First-principles data

low-density a-InGaZnO₄ model with ρ = 4.75 g·cm⁻³, Ga atom (bonded to 4 O; 2.35 Å from the defect) at interstitial H (charge -1; as a hydroxyl; nearest metals Ga at 2.4 Å, Ga at 2.5 Å, Zn at 2.5 Å, Zn at 3.2 Å and In at 3.4 Å)
functional: r2SCAN
remark: not checked against measurements; a learned potential made the glass; metals trap two of the electrons, and in HSE06 such forms are almost never as stable as charge +1; includes a lasting rearrangement of the glass; without the cell's charged background, about 0.2 eV higher per unit of positive charge; with the core hole its sign may differ
ΔEB(Ga 1s, initial state) with respect to the pristine-film Ga average: 0.53 eV
initial-state ΔBE(Ga 1s) vs. the same atom without the defect: 0.74 eV

AlN in P6₃mc, perfect 1/3⟨11-20⟩ basal screw dislocation, Burgers vector 1/3⟨11-20⟩, line along ⟨11-20⟩, core structure: glide set, reconstructed with a double period, dipole array with cores 15 Å apart
functional: HSE06 on r2SCAN geometries
remark: the same calculation in r2SCAN missed its lab check
relative core energy ΔE_core (vs the r2SCAN ground-state core): 0.442 eV/Å

regular C-C bond with added 2 F near the interface of SiO2 on the polar faces of 4H-SiC (model 4), distance from interface 1 1.1 Å, within 4H-SiC, (0001) Si-face in contact with SiO₂
functional: HSE06
remark: one site in one model; the passivant doesn't stay bonded at the defect; the defect moves or rebonds away from this site; this method missed its lab check
A_iso(C1̄3) at the site of maximum spin density, q = +1: 90.6 MHz

amorphous gallium zinc oxide with an atomic Ga:Zn ratio of 1:1, Ga atom (neighbours O at 1.81, 1.81, 1.85 and 1.91 Å; nearest metal Ga at 2.96 Å; 4.61 Å from the defect) at an O vacancy (charge +1; the missing O was bonded to 1 Ga and 2 Zn; nearest metals Ga at 1.6 Å, Zn at 1.6 Å, Zn at 2.5 Å, Ga at 3.3 Å and Ga at 3.3 Å)
functional: HSE06 on r2SCAN geometries
remark: not checked against measurements; a learned potential made the glass; this method's Ga and In couplings were 30 to 70% too small in two measured radicals; the isotropic part lacks core polarization; this form is never the stable one in HSE06
isotropic component of the ⁶⁹Ga hyperfine coupling tensor: 50.0 MHz
⁶⁹Ga hyperfine tensor eigenvalue closest to zero: 45.7 MHz
⁶⁹Ga hyperfine principal value (intermediate in magnitude): 46.1 MHz
largest-magnitude principal value of the ⁶⁹Ga hyperfine tensor: 58.1 MHz

rock salt ZnO with uncompensated vacancies on 2.08% of the O sites, stress-free, Zn48O47 cell
functional: r2SCAN
remark: not checked against measurements
lattice constant a: 4.265 angstrom

the gas-phase ion-pair formation e⁻ + IrF → Ir⁺ + F⁻ + e⁻
functional: ωB97M-V//ωB97X-D3(BJ)
remark: not checked against measurements; unsure, as CCSD(T) disagrees; includes a large, rough spin-orbit shift; a ground state's spin is unsure
thermodynamic threshold energy at 0 K: 9.70 eV

gas-phase reaction MoO2Cl2 + HF → MoO2FCl + HCl
functional: transition-state theory on PBE0-D3(BJ)
remark: not checked against measurements; the barrier from the reactants' complex may be much higher
log10(k_obs/s⁻¹) under pseudo-first-order conditions, 100 Pa co-reactant, 200 °C: -1.9
log10(k_obs/s⁻¹) under pseudo-first-order conditions, 100 Pa co-reactant, 300 °C: -1.1
log10(k_obs/s⁻¹) under pseudo-first-order conditions, 100 Pa co-reactant, 400 °C: -0.6

bare C54 TiSi₂(001) surface, reaction MoO2Cl2 → MoO2Cl* + Cl* at a full inhibitor layer of aniline (bound by aniline → C6H6N* + H*; 4.5 per nm²), lateral cell area 1.57 nm², under 10 Pa of gas
functional: transition-state theory on optB88-vdW//r2SCAN+rVV10
remark: not checked against measurements; from a constrained structure, not a true saddle; other bonds change too; the product can fall back, so it assumes a further step that takes 1 s; the slab has a lower form; the top may be a constrained point on the way into the layer; with estimated vibrations
log10 of net reaction events per site per second at 250 °C, disregarding competing reactions: -7.2
log10 of net reaction events per site per second at 400 °C, disregarding competing reactions: -8.7
log10 of net reaction events per site per second at 550 °C, disregarding competing reactions: -9.7

low-cristobalite SiO₂(101) (single-silanol coverage: 4.9 nm⁻²), band of the Si-O stretch of OH bonded to Si (mixed with the bend of OH bonded to Si; motion of the slab's own bonds; 3 modes per cell) at the reacting site before the step O-H* + MoOCl4 → O-MoOCl3* + HCl, simulation cell of 1.6 nm²
functional: r2SCAN+rVV10
remark: not checked against measurements
infrared band strength per cell for out-of-plane polarisation: 390 km/mol

amorphous In-Ga-Zn oxide (In:Ga:Zn = 2:1:3), O atom (bonded to 2 Ga and 1 Zn at 1.84 to 2.05 Å), defect-free, quenched sample 2
functional: HSE06 on r2SCAN geometries
remark: such values missed their lab check; a learned potential made the glass
¹⁷O quadrupole coupling C_Q (eQV_zz/h): -4.43 MHz

gaseous SiH3(OPh), name: (phenoxy)silane
functional: ωB97M-V//ωB97X-D3(BJ)
C 2p weight in the hole orbital created by vertical ionization: 80 %
O 2p weight in the hole orbital created by vertical ionization: 17 %
rms radius of the hole orbital for vertical ionization: 2.0 angstrom

Ru(0001), with a quarter layer of O in hcp hollows (2×2), Si atom (bonded to 3 H and N; Si-N 1.78 Å) of intact adsorbed trisilylamine, coverage 0.99 per nm²
functional: r2SCAN on r2SCAN+rVV10 geometries
remark: at best metastable, as a reacted form is lower
Bader atomic charge q(Si) in the electronic ground state: 2.72 e
final-state Bader charge of Si, including the core-hole charge: 1.92 e
increase in the adsorbate's Bader electron population with the core hole (an overestimate of the charge transfer): 0.46